{"compound": "BaAl2S2Se2", "space_group": "Cccm", "system": "neutral Se vacancy, 42-atom cell, from the pure elements", "method": "PBEsol", "ΔEf [eV]": 3.2}
{"compound": "MgIn2VO6", "space_group": "R3", "system": "neutral V vacancy, 40-atom cell, from the pure elements", "method": "PBEsol", "ΔEf [eV]": 7.3}
{"compound": "Al6GaP6As", "space_group": "R3m", "system": "neutral Ga_{Al} (site 5 of 6), 42-atom simulation cell, with respect to the elemental phases", "method": "MS1", "remark": "doubtful: it includes the strain energy of another functional's geometry", "ΔEf [eV]": 0.7}
{"compound": "Hg5CdSTe5", "space_group": "Cm", "system": "neutral Cd_{i}, 36-atom simulation cell, with respect to the elemental phases", "method": "HSE06", "remark": "doubtful: it includes the strain energy of another functional's geometry", "ΔEf [eV]": 1.0}
{"compound": "Ca8Sr3Ba3", "space_group": "P-1", "system": "neutral Sr_{Ca} (next to 4 Ba, 6 Ca and 2 Sr), 28-atom simulation cell, with respect to the elemental phases", "method": "r²SCAN+SOC", "remark": "doubtful: it includes the strain energy of another functional's geometry", "ΔEf [eV]": 0.0}
{"compound": "HfZr3S4Se4", "space_group": "P3m1", "system": "neutral S vacancy (next to 1 Hf and 2 Zr), 36-atom cell, from the pure elements", "method": "r²SCAN+D3(BJ)", "ΔEf [eV]": 4.0}
{"compound": "Al2Mg6Sr", "space_group": "P4/mmm", "system": "neutral N_{i}, 72-atom simulation cell, with respect to the elemental phases", "method": "PBEsol", "ΔEf [eV]": -1.1}
{"compound": "Ni5Cu3In4", "space_group": "P2/m", "system": "neutral Cu vacancy (next to 4 In and 8 Ni), 24-atom cell, from the pure elements", "method": "HSE06", "remark": "doubtful: it includes the strain energy of another functional's geometry", "ΔEf [eV]": 1.2}